{"compound": "CrNiRuAl", "space_group": "#216", "method": "r²SCAN", "formation enthalpy [eV per atom]": -0.35}
{"compound": "W2Cr3Si", "space_group": "#166", "method": "r²SCAN", "reflectivity (450 nm) [%]": 54, "reflectivity (550 nm) [%]": 56, "reflectivity (633 nm) [%]": 57, "reflectivity (650 nm) [%]": 57}
{"compound": "CsAc(CO3)2", "space_group": "C2/c", "method": "r²SCAN", "effective mass of holes at 2° to the c-axis [m₀]": 4.0, "m* of holes at 2° from the normal to (100) [m₀]": 24, "m_h* along b [m₀]": 27}
{"compound": "Cs2PbZr3O8", "space_group": "R3m", "method": "r²SCAN", "mean atomic volume [Å³ per atom]": 19.0}